DFT results

DFT (r2SCAN) gives hexagonal ordered Sn₀.₅Ge₀.₅ (P6₃mc) (remark: doubtful: it includes the strain energy of another functional's geometry) an energy relative to the I4̄m2 phase of -220.0 meV/atom.
DFT (r2SCAN) gives wurtzite Si₀.₅Ge₀.₅ (P6₃mc) (remark: doubtful: it includes the strain energy of another functional's geometry) an energy relative to the I4̄m2 phase of -418.2 meV/atom.